Crystal  Space group  Case  Functional  Result
L12 Pd$_3$Ti  -  (311) face, t$_{film}$ = 5.8 Å  PET-OMat-S (machine-learned potential)  surface energy 1.8 J/m2
Ag$_2$AlY$_3$  P4/mmm  substitutional zinc on the silver site, 1 out of 8  DFT-PBEsol  substitution energy 0.0 eV